{"compound": "a-HfO2 slab with 6.7 surface OH per nm²", "system": "HfCl4 adsorbed on a full inhibitor layer of phenylphosphonic acid (bound by PhPO3H2 + OH* → PC6H5O3* + H* + H2O; 3.3 per nm²), less one molecule per cell,, 1.19 nm² supercell, gas pressure 10 Pa", "method": "transition-state theory on HSE06-D3(BJ)//r2SCAN+rVV10", "remark": "not checked against measurements; one patch of a glass that a learned potential made; with estimated vibrations", "log10(equilibrium coverage) of the molecularly adsorbed species at 250 °C, as a fraction of sites and with reactions neglected": 0.0}
{"compound": "a-SiO2 slab with 4.1 surface OH per nm²", "system": "bis(cyclopentadienyl)dihydridomolybdenum adsorbed on a full inhibitor layer of acetic acid (bound by AcOH + OH* → C2H3O2* + H2O; 3.4 per nm²), less one molecule per cell,, surface cell area 1.45 nm²", "method": "rev-vdW-DF2//r2SCAN+rVV10", "remark": "not checked against measurements; one patch of a glass that a learned potential made; the slab has a lower form", "molecular adsorption energy (negative if bound) [eV]": -0.59}
{"compound": "TiN(100) (clean surface)", "system": "reaction [C7H8N]* + MoO2Cl2 → Cl* + [C7H8N]MoO2Cl at a full inhibitor layer of p-toluidine (bound by toluidine → C7H8N* + ½ H2; 5.6 per nm²), less one molecule per cell,, surface cell area 1.78 nm²", "method": "rev-vdW-DF2//r2SCAN+rVV10", "remark": "not checked against measurements", "net reaction energy with reactants and products at infinite separation [eV]": -0.12}
{"compound": "bare W(110) surface", "system": "reaction Hf(MeCp)2Me(OMe) → C14H19HfO* + H* (by C-H scission; Hf(MeCp)2Me(OMe) = methoxo(methyl)bis(methylcyclopentadienyl)hafnium) at a full inhibitor layer of aniline (bound by aniline → C6H6N* + ½ H2; 2.7 per nm²), surface cell area 1.48 nm²", "method": "optB88-vdW//r2SCAN+rVV10", "remark": "not checked against measurements", "energy of the transition state with respect to the separated reactants [eV]": -0.01, "activation energy E_a referenced to the adsorbed state [eV]": 1.17, "shift of the transition-state energy by the inhibitor, inhibited less uninhibited surface, each at its best site [eV]": 2.22, "final-state energy with products adsorbed, relative to reactants at infinite separation [eV]": -0.91}